Relaxed structures from a DFT study of these cases:
- MoOCl4 adsorbed on α-cristobalite SiO2(101) with 4.9 OCH3 per nm²
- the reaction OMe* + MoOCl4 → MoOCl4(OMe)* (bound by one of its O in the place of that OMe) on α-cristobalite SiO2(101) with 4.9 OCH3 per nm²
- the reaction OMe* + MoOCl4 → Cl* + MoOCl3(OMe) on α-cristobalite SiO2(101) with 4.9 OCH3 per nm²
- the reaction MoOCl4 → MoOCl4* (with its Mo=O added across a bond of the surface's Si, which opens) on α-cristobalite SiO2(101) with 4.9 OCH3 per nm²

They can include metastable forms and reference structures, such as a clean host or a free molecule. Learned potentials proposed many of the starting structures, and made any amorphous part.

A slab (C8Cl4H32MoO65Si32), relaxed in r2SCAN+rVV10 with the first 40 atoms held:
142
Lattice="12.8567 0 0 -2.0524 12.6918 0 0 0 30" pbc="T T F"
H 7.08 2.814 6
H 3.353 5.987 6
H -0.375 9.16 6
H 8.755 12.333 6
H 1.73 0.184 6.474
H 10.859 3.357 6.474
H 7.132 6.53 6.474
H 3.405 9.703 6.474
O 5.86 1.102 7.332
O 2.133 4.275 7.332
O 11.262 7.448 7.332
O 7.535 10.621 7.332
Si 6.589 2.542 7.355
Si 2.862 5.715 7.355
Si -0.866 8.888 7.355
Si 8.264 12.061 7.355
Si 2.254 0.294 7.843
O 9.266 0.518 7.774
Si 11.383 3.467 7.843
O 5.539 3.691 7.774
Si 7.656 6.64 7.843
O 1.812 6.864 7.774
Si 3.929 9.813 7.843
O 10.942 10.037 7.774
O 0 2.816 7.898
O 9.129 5.989 7.898
O 5.402 9.162 7.898
O 1.675 12.335 7.898
Si 5.232 0.017 8.345
O 2.383 1.84 8.29
Si 1.505 3.19 8.345
O 11.512 5.013 8.29
Si 10.634 6.363 8.345
O 7.785 8.186 8.29
Si 6.907 9.536 8.345
O 4.058 11.358 8.29
O 7.806 2.577 8.414
O 4.078 5.75 8.414
O 0.351 8.923 8.414
O 9.48 12.096 8.414
Si 9.108 1.723 8.842
Si 5.376 4.889 8.842
Si 1.649 8.065 8.843
Si 10.778 11.237 8.843
O 10.409 2.679 8.863
O 6.676 5.849 8.864
O 2.953 9.021 8.866
O -0.775 12.191 8.866
O 5.27 0.649 9.833
O 1.538 3.832 9.828
O 10.664 7.017 9.823
O 6.902 10.139 9.848
O 8.947 1.14 10.336
O 5.192 4.247 10.31
O 1.453 7.465 10.327
O 10.568 10.632 10.324
Si 4.729 0.403 11.333
Si 1.012 3.581 11.332
O 9.333 5.348 11.304
Si 10.107 6.764 11.315
O 0.262 2.152 11.352
Si 6.403 9.939 11.37
O 1.945 11.658 11.356
O 5.624 8.537 11.515
O 3.69 1.569 11.733
O 9.094 7.944 11.741
Si 9.582 1.345 11.81
Si 5.837 4.437 11.779
O -0.025 4.741 11.756
Si 2.093 7.629 11.801
O -0.166 10.119 11.829
Si -1.632 10.795 11.791
O 5.399 11.139 11.78
O 11.036 0.657 11.918
O 7.303 3.771 11.875
O 3.561 6.966 11.856
O 6.005 6.009 12.103
O 9.736 2.902 12.208
O 2.236 9.186 12.213
O -1.473 12.352 12.186
Si 12.56 1.009 12.342
Si 8.798 4.214 12.324
Si 1.326 10.522 12.311
O 5.951 0.466 12.388
O 2.249 3.641 12.371
O 11.336 6.798 12.365
Si 5.061 7.289 12.37
O 7.658 10.026 12.38
O 8.564 0.629 12.833
Si 3.539 2.765 12.809
O 4.84 3.733 12.838
Si -0.22 5.956 12.809
O 1.106 6.885 12.84
Si 8.928 9.138 12.825
Si 5.229 12.363 12.821
O 10.271 10.047 12.858
H 4.089 10.098 13.656
O 8.835 4.828 13.816
O 1.34 11.097 13.823
O -0.18 1.545 13.865
O 5.038 7.593 13.955
O 3.336 2.115 14.27
O -0.515 5.449 14.315
O 8.61 8.602 14.313
O 5.08 11.802 14.372
C 4.674 10.415 14.517
H 6.68 6.451 14.566
H 5.564 9.8 14.61
H 0.569 3.718 14.687
H 9.887 7.006 14.71
H -0.224 10.073 14.746
H 9.627 3.191 14.844
H 1.318 0.523 14.875
C 0.826 10.336 14.912
C 0.25 0.735 14.961
C 9.372 4.241 15
C 5.783 6.925 14.97
H 10.495 12.488 15.003
Cl 6.823 2.079 15.093
C 0.442 4.727 15.085
H 1.407 5.244 15.09
C 9.57 7.955 15.144
H 1.404 9.417 15.054
H 10.274 4.783 15.283
H 10.445 8.593 15.293
H 4.13 3.672 15.411
H 5.154 6.169 15.445
H 4.06 10.33 15.409
C 3.475 2.801 15.506
Cl 9.652 0.571 15.71
H 6.081 7.665 15.714
H 8.626 4.313 15.793
H 0.902 10.947 15.811
H 0.06 1.295 15.877
H 2.496 3.123 15.868
H 0.068 4.665 16.107
H 9.098 7.77 16.109
H 3.913 2.114 16.23
Mo 7.501 0.396 16.505
Cl 3.228 12.476 16.76
Cl 6.028 11.002 17.315
O 7.667 1.283 17.891

A slab (C8Cl4H32MoO65Si32), relaxed in r2SCAN+rVV10 with the first 40 atoms held:
142
Lattice="12.8567 0 0 -2.0524 12.6918 0 0 0 30" pbc="T T F"
H 7.08 2.814 6
H 3.353 5.987 6
H -0.375 9.16 6
H 8.755 12.333 6
H 1.73 0.184 6.474
H 10.859 3.357 6.474
H 7.132 6.53 6.474
H 3.405 9.703 6.474
O 5.86 1.102 7.332
O 2.133 4.275 7.332
O 11.262 7.448 7.332
O 7.535 10.621 7.332
Si 6.589 2.542 7.355
Si 2.862 5.715 7.355
Si -0.866 8.888 7.355
Si 8.264 12.061 7.355
Si 2.254 0.294 7.843
O 9.266 0.518 7.774
Si 11.383 3.467 7.843
O 5.539 3.691 7.774
Si 7.656 6.64 7.843
O 1.812 6.864 7.774
Si 3.929 9.813 7.843
O 10.942 10.037 7.774
O 0 2.816 7.898
O 9.129 5.989 7.898
O 5.402 9.162 7.898
O 1.675 12.335 7.898
Si 5.232 0.017 8.345
O 2.383 1.84 8.29
Si 1.505 3.19 8.345
O 11.512 5.013 8.29
Si 10.634 6.363 8.345
O 7.785 8.186 8.29
Si 6.907 9.536 8.345
O 4.058 11.358 8.29
O 7.806 2.577 8.414
O 4.078 5.75 8.414
O 0.351 8.923 8.414
O 9.48 12.096 8.414
Si 9.099 1.717 8.838
Si 5.379 4.892 8.842
Si 1.651 8.065 8.843
Si 10.779 11.238 8.848
O 10.407 2.668 8.867
O 6.679 5.85 8.864
O 2.952 9.022 8.865
O -0.776 12.195 8.865
O 5.268 0.653 9.83
O 1.538 3.813 9.841
O 10.661 6.997 9.831
O 6.936 10.175 9.83
O 8.859 1.094 10.304
O 5.201 4.284 10.323
O 1.467 7.455 10.325
O 10.593 10.652 10.341
Si 4.714 0.412 11.326
O 0.221 2.138 11.341
Si 0.989 3.561 11.339
O 9.342 5.33 11.346
Si 10.109 6.749 11.326
O 5.603 8.529 11.348
Si 6.383 9.941 11.327
O 1.887 11.687 11.336
O 3.689 1.594 11.721
O 9.085 7.923 11.738
O 5.37 11.125 11.737
O 10.969 0.571 11.798
Si 9.513 1.27 11.766
Si 5.822 4.479 11.803
O -0.031 4.738 11.761
Si 2.094 7.637 11.804
Si -1.654 10.813 11.831
O 7.281 3.8 11.916
O 3.56 6.971 11.905
O -0.18 10.165 11.918
O 9.704 2.832 12.121
O 5.986 6.044 12.166
O 2.232 9.2 12.186
Si 12.446 1.009 12.293
Si 8.805 4.161 12.321
Si 5.073 7.366 12.331
Si 1.342 10.54 12.33
O -1.541 12.372 12.26
O 5.928 0.462 12.388
O 2.191 3.579 12.421
O 11.338 6.796 12.375
O 7.607 9.98 12.381
Si 3.539 2.773 12.822
O 4.804 3.774 12.833
Si -0.216 5.956 12.816
O 1.103 6.893 12.838
Si 8.894 9.114 12.822
Si 5.175 12.309 12.827
O 8.548 0.563 12.85
O 10.22 10.046 12.857
O 12.381 1.632 13.792
O 1.45 11.101 13.842
O 8.937 4.64 13.864
O 5.174 7.898 13.857
H 2.161 0.601 14.126
O 3.476 2.213 14.333
O -0.495 5.452 14.326
O 8.592 8.568 14.311
O 4.909 11.767 14.322
H 10.64 3.663 14.56
H 10.792 0.644 14.71
H 9.686 6.836 14.687
H 0.53 3.708 14.774
C 9.605 3.847 14.849
H 6.514 6.61 14.796
H 6.007 10.064 14.789
C 11.843 0.898 14.886
C 2.508 1.322 14.869
H 1.237 9.327 14.928
O 6.42 2.536 15.008
H 9.093 2.892 14.987
H 1.454 5.208 15.033
C 5.533 7.063 14.958
H 2.828 10.126 15.038
C 1.751 10.292 14.975
H 6.861 11.606 15.045
C 0.465 4.746 15.106
H 4.791 6.273 15.112
C 9.54 7.84 15.091
H 10.503 8.359 15.123
C 5.893 11.101 15.112
H 10.355 12.668 15.057
H 1.658 1.884 15.259
H 2.98 0.771 15.685
H 11.906 1.526 15.775
H 9.586 4.401 15.787
H 5.574 7.691 15.848
H 1.417 10.827 15.864
H 0.136 4.775 16.145
H 9.142 7.765 16.103
H 5.554 11.128 16.149
Mo 6.244 2.449 16.643
Cl 5.345 0.373 16.969
Cl 4.201 3.312 17.192
Cl 7.097 4.482 17.311
Cl 8.221 1.55 17.4

A slab (C8Cl4H32MoO65Si32), relaxed in r2SCAN+rVV10 with the first 40 atoms held:
142
Lattice="12.8567 0 0 -2.0524 12.6918 0 0 0 30" pbc="T T F"
H 7.08 2.814 6
H 3.353 5.987 6
H -0.375 9.16 6
H 8.755 12.333 6
H 1.73 0.184 6.474
H 10.859 3.357 6.474
H 7.132 6.53 6.474
H 3.405 9.703 6.474
O 5.86 1.102 7.332
O 2.133 4.275 7.332
O 11.262 7.448 7.332
O 7.535 10.621 7.332
Si 6.589 2.542 7.355
Si 2.862 5.715 7.355
Si -0.866 8.888 7.355
Si 8.264 12.061 7.355
Si 2.254 0.294 7.843
O 9.266 0.518 7.774
Si 11.383 3.467 7.843
O 5.539 3.691 7.774
Si 7.656 6.64 7.843
O 1.812 6.864 7.774
Si 3.929 9.813 7.843
O 10.942 10.037 7.774
O 0 2.816 7.898
O 9.129 5.989 7.898
O 5.402 9.162 7.898
O 1.675 12.335 7.898
Si 5.232 0.017 8.345
O 2.383 1.84 8.29
Si 1.505 3.19 8.345
O 11.512 5.013 8.29
Si 10.634 6.363 8.345
O 7.785 8.186 8.29
Si 6.907 9.536 8.345
O 4.058 11.358 8.29
O 7.806 2.577 8.414
O 4.078 5.75 8.414
O 0.351 8.923 8.414
O 9.48 12.096 8.414
Si 9.108 1.723 8.842
Si 5.371 4.89 8.839
Si 1.651 8.065 8.845
Si 10.773 11.238 8.841
O 10.408 2.68 8.864
O 6.679 5.842 8.866
O 2.951 9.024 8.865
O -0.773 12.186 8.867
O 1.543 3.827 9.829
O 10.674 6.967 9.846
O 6.945 10.173 9.832
O 5.281 0.621 9.852
O 8.944 1.136 10.331
O 5.128 4.261 10.301
O 1.475 7.467 10.333
O 10.523 10.642 10.318
Si 4.74 0.347 11.349
O 0.295 2.105 11.33
Si 1.023 3.545 11.33
Si 10.144 6.705 11.349
O 5.655 8.45 11.297
Si 6.418 9.869 11.326
O 1.911 11.622 11.334
O 9.413 5.273 11.399
O 7.285 3.735 11.711
O 9.109 7.874 11.748
Si 9.577 1.299 11.81
O 3.726 1.516 11.791
Si 5.822 4.409 11.751
O -0.016 4.697 11.769
Si 2.101 7.62 11.815
O -0.214 10.073 11.758
Si -1.671 10.773 11.781
O 5.371 11.014 11.777
O 11.047 0.646 11.894
O 3.576 6.977 11.899
O 5.984 5.966 12.134
O -1.486 12.316 12.219
Si 12.565 0.991 12.343
O 9.685 2.84 12.272
Si 8.724 4.141 12.326
Si 5.11 7.31 12.299
O 2.188 9.177 12.252
Si 1.256 10.499 12.278
O 5.944 0.33 12.438
O 2.264 3.603 12.365
O 11.368 6.76 12.409
O 7.634 9.901 12.381
O 8.576 0.507 12.792
Si 3.549 2.749 12.829
O 4.884 3.663 12.83
Si -0.185 5.906 12.835
O 1.134 6.842 12.841
Si 8.933 9.06 12.836
Si 5.25 12.237 12.823
O 10.242 10.018 12.852
H 3.864 10.199 13.688
O -0.199 1.571 13.846
O 8.439 4.635 13.834
O 5.258 7.852 13.815
O 1.162 11.117 13.776
O 3.261 2.269 14.343
O -0.426 5.392 14.345
O 8.708 8.47 14.32
O 5.174 11.679 14.379
C 4.124 10.705 14.616
H 0.76 3.725 14.721
H 9.882 5.851 14.694
H -0.397 10.096 14.708
H 4.215 0.49 14.82
H 6.507 6.482 14.758
H 10.15 4.109 14.9
C 9.39 4.892 14.86
C 5.56 7 14.921
C 0.652 10.365 14.871
H -1.633 12.543 14.858
C 0.331 0.931 15.004
H 5.205 1.956 15.047
H 1.232 9.449 15.025
H 3.257 11.215 15.023
Cl 8.23 12.079 15.04
C 4.199 1.537 15.133
C 0.575 4.726 15.114
H 1.511 5.292 15.11
H 4.766 6.262 15.072
H 1.317 1.345 15.216
H 10.588 8.143 15.158
H 4.502 9.966 15.314
C 9.615 8.579 15.408
Cl 8.106 1.79 15.523
H 9.751 9.625 15.697
H 12.514 1.12 15.839
H 8.853 4.92 15.808
H 5.64 7.628 15.807
H 0.723 10.985 15.766
H 0.208 4.65 16.137
H 3.879 1.599 16.173
H 9.188 8.034 16.25
Mo 6.476 12.434 16.469
Cl 6.512 10.154 16.893
Cl 4.32 12.455 17.317
O 9.355 0.258 17.804

A slab (C8Cl4H32MoO65Si32), relaxed in r2SCAN+rVV10 with the first 40 atoms held:
142
Lattice="12.8567 0 0 -2.0524 12.6918 0 0 0 30" pbc="T T F"
H 7.08 2.814 6
H 3.353 5.987 6
H -0.375 9.16 6
H 8.755 12.333 6
H 1.73 0.184 6.474
H 10.859 3.357 6.474
H 7.132 6.53 6.474
H 3.405 9.703 6.474
O 5.86 1.102 7.332
O 2.133 4.275 7.332
O 11.262 7.448 7.332
O 7.535 10.621 7.332
Si 6.589 2.542 7.355
Si 2.862 5.715 7.355
Si -0.866 8.888 7.355
Si 8.264 12.061 7.355
Si 2.254 0.294 7.843
O 9.266 0.518 7.774
Si 11.383 3.467 7.843
O 5.539 3.691 7.774
Si 7.656 6.64 7.843
O 1.812 6.864 7.774
Si 3.929 9.813 7.843
O 10.942 10.037 7.774
O 0 2.816 7.898
O 9.129 5.989 7.898
O 5.402 9.162 7.898
O 1.675 12.335 7.898
Si 5.232 0.017 8.345
O 2.383 1.84 8.29
Si 1.505 3.19 8.345
O 11.512 5.013 8.29
Si 10.634 6.363 8.345
O 7.785 8.186 8.29
Si 6.907 9.536 8.345
O 4.058 11.358 8.29
O 7.806 2.577 8.414
O 4.078 5.75 8.414
O 0.351 8.923 8.414
O 9.48 12.096 8.414
Si 9.102 1.72 8.843
Si 5.377 4.891 8.844
Si 1.648 8.064 8.843
Si 10.78 11.238 8.848
O 10.409 2.671 8.867
O 6.678 5.849 8.865
O 2.952 9.019 8.866
O -0.775 12.195 8.865
O 5.262 0.647 9.834
O 1.533 3.815 9.836
O 10.67 7.013 9.824
O 6.935 10.171 9.83
O 8.883 1.132 10.329
O 5.191 4.282 10.326
O 1.445 7.453 10.322
O 10.597 10.646 10.338
O 9.369 5.275 11.247
Si 4.704 0.39 11.326
Si 0.993 3.551 11.333
Si 10.105 6.715 11.305
O 5.596 8.48 11.303
Si 6.37 9.898 11.315
O 1.887 11.658 11.326
O 0.263 2.11 11.351
O 3.684 1.565 11.743
O -0.051 4.707 11.75
O 9.058 7.862 11.741
O 5.344 11.067 11.737
Si 9.512 1.275 11.809
Si 5.812 4.452 11.809
Si 2.064 7.613 11.805
Si -1.662 10.793 11.835
O 10.98 0.607 11.854
O 7.282 3.797 11.906
O 3.531 6.943 11.885
O -0.186 10.15 11.937
O 5.948 6.013 12.2
O 2.215 9.172 12.201
Si 12.477 1.005 12.329
O 9.662 2.823 12.252
Si 8.801 4.191 12.301
Si 5.042 7.344 12.305
Si 1.339 10.523 12.335
O -1.554 12.342 12.281
O 5.924 0.431 12.388
O 2.213 3.616 12.39
O 11.317 6.755 12.373
O 7.587 9.922 12.376
O 8.543 0.499 12.842
Si 3.509 2.76 12.825
O 4.831 3.699 12.844
Si -0.24 5.912 12.817
O 1.077 6.858 12.836
Si 8.883 9.066 12.812
O 10.206 9.999 12.835
Si 5.163 12.26 12.818
O 12.466 1.639 13.821
O 8.933 4.883 13.756
O 5.122 7.927 13.815
O 1.48 11.101 13.84
O 3.242 2.23 14.325
O -0.525 5.389 14.319
O 8.596 8.539 14.313
O 4.882 11.703 14.311
H 6 9.962 14.557
H 0.606 3.688 14.731
H 9.988 7.025 14.66
H 4.361 0.536 14.774
H 10.864 0.722 14.787
H 2.682 9.685 14.78
C 11.925 0.949 14.939
H 9.617 3.249 14.851
H 6.445 6.731 14.878
H 5.193 2.088 15.047
C 9.194 4.247 14.996
H 4.723 6.294 15.05
C 5.428 7.124 14.951
C 1.812 10.316 14.98
C 5.845 10.932 15.029
H 12.465 0.016 15.123
C 4.231 1.568 15.108
C 0.448 4.701 15.106
H 1.401 5.237 15.106
C 9.602 7.935 15.123
H 6.803 11.458 15.09
H 10.43 8.63 15.291
H 0.968 9.687 15.277
H 9.915 4.851 15.547
H 8.268 4.17 15.572
O 8.029 1.331 15.777
H 12.025 1.596 15.812
H 5.353 7.761 15.833
H 2.053 11 15.794
H 5.458 10.781 16.037
H 3.893 1.574 16.145
H 0.069 4.654 16.128
H 9.147 7.684 16.082
Mo 7.861 1.354 17.417
Cl 6.455 3.111 17.838
Cl 4.005 12.681 17.767
Cl 9.57 2.743 18.073
Cl 7.112 12.325 18.175

A slab (C8Cl4H32MoO65Si32), relaxed in r2SCAN+rVV10 with the first 40 atoms held:
142
Lattice="12.8567 0 0 -2.0524 12.6918 0 0 0 30" pbc="T T F"
H 7.08 2.814 6
H 3.353 5.987 6
H -0.375 9.16 6
H 8.755 12.333 6
H 1.73 0.184 6.474
H 10.859 3.357 6.474
H 7.132 6.53 6.474
H 3.405 9.703 6.474
O 5.86 1.102 7.332
O 2.133 4.275 7.332
O 11.262 7.448 7.332
O 7.535 10.621 7.332
Si 6.589 2.542 7.355
Si 2.862 5.715 7.355
Si -0.866 8.888 7.355
Si 8.264 12.061 7.355
Si 2.254 0.294 7.843
O 9.266 0.518 7.774
Si 11.383 3.467 7.843
O 5.539 3.691 7.774
Si 7.656 6.64 7.843
O 1.812 6.864 7.774
Si 3.929 9.813 7.843
O 10.942 10.037 7.774
O 0 2.816 7.898
O 9.129 5.989 7.898
O 5.402 9.162 7.898
O 1.675 12.335 7.898
Si 5.232 0.017 8.345
O 2.383 1.84 8.29
Si 1.505 3.19 8.345
O 11.512 5.013 8.29
Si 10.634 6.363 8.345
O 7.785 8.186 8.29
Si 6.907 9.536 8.345
O 4.058 11.358 8.29
O 7.806 2.577 8.414
O 4.078 5.75 8.414
O 0.351 8.923 8.414
O 9.48 12.096 8.414
Si 9.103 1.718 8.844
Si 5.379 4.895 8.836
Si 1.65 8.065 8.848
Si 10.775 11.238 8.841
O 10.408 2.671 8.866
O 6.679 5.851 8.864
O 2.952 9.022 8.865
O -0.774 12.189 8.867
O 5.267 0.623 9.847
O 1.549 3.807 9.844
O 10.661 6.995 9.832
O 6.938 10.178 9.827
O 8.893 1.12 10.327
O 5.197 4.278 10.312
O 1.465 7.467 10.334
O 10.54 10.643 10.32
Si 4.73 0.367 11.347
O 0.247 2.088 11.302
Si 0.974 3.528 11.327
O 9.333 5.296 11.303
Si 10.097 6.719 11.319
O 5.579 8.526 11.316
Si 6.375 9.93 11.317
O 1.93 11.633 11.386
O 3.695 1.552 11.734
O -0.058 4.69 11.743
O 9.067 7.883 11.742
O 5.371 11.121 11.728
Si 9.523 1.284 11.804
Si 5.82 4.486 11.787
Si 2.065 7.619 11.829
O -0.213 10.116 11.818
Si -1.684 10.783 11.797
O 10.982 0.595 11.87
O 7.267 3.791 11.912
O 3.541 6.971 11.924
O 9.681 2.837 12.211
O 5.971 6.048 12.151
O -1.539 12.329 12.246
Si 12.488 0.991 12.311
Si 8.785 4.178 12.332
Si 5.06 7.374 12.318
O 2.171 9.171 12.266
Si 1.27 10.51 12.335
O 5.928 0.436 12.428
O 2.169 3.542 12.428
O 11.316 6.744 12.38
O 7.596 9.945 12.374
Si 3.533 2.768 12.773
O 4.774 3.781 12.795
Si -0.243 5.894 12.818
O 1.079 6.829 12.832
Si 8.881 9.08 12.818
O 10.211 10.009 12.837
Si 5.189 12.285 12.842
O 8.55 0.548 12.859
O 12.53 1.64 13.793
O 8.882 4.774 13.829
O 5.197 7.927 13.831
O 1.203 11.107 13.839
O 3.472 2.162 14.304
O -0.517 5.364 14.316
O 8.591 8.556 14.316
O 4.964 11.704 14.331
H -0.59 10.207 14.432
H 10.839 0.862 14.727
H 9.773 6.892 14.724
H 6.107 10.009 14.721
H 0.659 3.726 14.838
H 6.415 6.578 14.845
C 0.358 10.561 14.846
C 11.907 1.017 14.913
H 9.139 2.985 14.882
C 5.444 7.069 14.948
C 9.296 4.061 14.994
H 1.435 5.316 15.049
H 4.664 6.309 15.043
H 6.955 11.557 14.95
H 12.377 0.054 15.135
C 0.495 4.766 15.131
C 9.561 7.886 15.121
C 5.998 11.039 15.062
H 10.354 4.258 15.175
H 10.491 8.459 15.17
Cl 6.2 2.68 15.294
H 0.852 9.722 15.347
H 0.148 11.347 15.571
H 12.03 1.674 15.772
H 8.7 4.412 15.836
H 5.447 7.688 15.845
H 3.124 10.949 15.845
O 4.576 0.182 15.87
Mo 4.133 1.933 16.017
H 9.147 7.794 16.125
H 5.717 11.047 16.115
H 0.157 4.801 16.166
Cl 3.539 4.101 16.616
C 2.854 11.714 16.572
Cl 2.041 1.256 16.822
H 1.987 11.415 17.169
H 3.688 11.945 17.241
Cl 5.046 1.766 18.178

A slab (C8Cl4H32MoO65Si32), relaxed in r2SCAN+rVV10 with the first 40 atoms held:
142
Lattice="12.8567 0 0 -2.0524 12.6918 0 0 0 30" pbc="T T F"
H 7.08 2.814 6
H 3.353 5.987 6
H -0.375 9.16 6
H 8.755 12.333 6
H 1.73 0.184 6.474
H 10.859 3.357 6.474
H 7.132 6.53 6.474
H 3.405 9.703 6.474
O 5.86 1.102 7.332
O 2.133 4.275 7.332
O 11.262 7.448 7.332
O 7.535 10.621 7.332
Si 6.589 2.542 7.355
Si 2.862 5.715 7.355
Si -0.866 8.888 7.355
Si 8.264 12.061 7.355
Si 2.254 0.294 7.843
O 9.266 0.518 7.774
Si 11.383 3.467 7.843
O 5.539 3.691 7.774
Si 7.656 6.64 7.843
O 1.812 6.864 7.774
Si 3.929 9.813 7.843
O 10.942 10.037 7.774
O 0 2.816 7.898
O 9.129 5.989 7.898
O 5.402 9.162 7.898
O 1.675 12.335 7.898
Si 5.232 0.017 8.345
O 2.383 1.84 8.29
Si 1.505 3.19 8.345
O 11.512 5.013 8.29
Si 10.634 6.363 8.345
O 7.785 8.186 8.29
Si 6.907 9.536 8.345
O 4.058 11.358 8.29
O 7.806 2.577 8.414
O 4.078 5.75 8.414
O 0.351 8.923 8.414
O 9.48 12.096 8.414
Si 9.107 1.72 8.844
Si 5.378 4.891 8.842
Si 1.649 8.062 8.845
Si 10.776 11.237 8.842
O 10.408 2.677 8.865
O 6.678 5.851 8.864
O 2.95 9.022 8.866
O -0.775 12.19 8.867
O 1.537 3.842 9.823
O 10.669 7.011 9.822
O 6.897 10.195 9.822
O 5.272 0.61 9.858
O 8.935 1.126 10.333
O 5.208 4.266 10.318
O 1.464 7.442 10.323
O 10.556 10.63 10.32
O 0.353 2.086 11.324
Si 1.043 3.545 11.329
O 9.432 5.266 11.306
Si 10.154 6.707 11.318
Si 6.434 9.911 11.34
Si 4.779 0.36 11.379
O 5.687 8.484 11.373
O 1.981 11.627 11.435
O -0.138 10.079 11.736
O 11.082 0.618 11.832
Si 9.61 1.278 11.795
O 3.753 1.528 11.81
Si 5.871 4.446 11.781
O -0.027 4.656 11.8
O 3.605 6.938 11.825
Si 2.124 7.579 11.793
O 9.105 7.836 11.78
Si -1.606 10.748 11.773
O 7.335 3.773 11.853
O 5.407 11.033 11.879
O 9.741 2.824 12.236
O 6.037 6.006 12.15
O 2.249 9.129 12.223
O -1.457 12.294 12.22
Si 12.592 0.967 12.305
O 2.298 3.636 12.339
Si 8.838 4.161 12.326
O 11.406 6.785 12.336
Si 5.103 7.312 12.312
O 7.731 9.977 12.294
Si 1.328 10.455 12.319
O 6.014 0.411 12.428
O 8.659 0.5 12.835
Si 3.578 2.771 12.822
O 4.876 3.737 12.835
Si -0.188 5.907 12.815
O 1.169 6.79 12.833
Si 8.963 9.079 12.805
O 10.326 9.955 12.836
Si 5.272 12.29 12.888
O -0.202 1.562 13.811
O 8.874 4.776 13.819
O 5.123 7.794 13.855
O 1.22 10.941 13.857
O 3.327 2.217 14.32
O -0.542 5.449 14.324
O 8.603 8.611 14.309
H 5.865 9.846 14.287
H 7.124 11.095 14.524
O 5.146 11.799 14.463
H -0.117 9.525 14.61
H 0.64 3.771 14.672
H 6.575 6.558 14.699
H 9.861 6.986 14.668
H 9.685 3.14 14.836
C 6.123 10.768 14.8
Cl 6.731 2.227 14.854
C 0.824 10.021 14.872
H 11.902 0.025 15.009
H 0.823 0.201 14.996
C 12.73 0.741 14.973
C 9.39 4.178 15.006
C 5.625 7.033 14.951
H 1.596 9.264 15.028
C 9.528 7.912 15.141
H 3.145 4.117 15.174
C 0.344 4.707 15.151
H 4.903 6.266 15.245
H 10.262 4.745 15.33
H 1.232 5.3 15.386
H 10.397 8.539 15.36
C 3.325 3.075 15.454
H -0.195 1.392 15.844
H 8.619 4.205 15.776
H 5.778 7.718 15.785
H 0.684 10.581 15.796
H 6.081 10.608 15.871
Cl 4.625 0.038 15.979
H 4.285 3.015 15.969
H 2.536 2.749 16.132
H -0.18 4.477 16.08
H 9.018 7.673 16.074
Cl 9.027 0.734 16.518
Mo 6.71 0.7 16.564
O 6.398 1.751 17.802
Cl 4.832 11.447 17.823
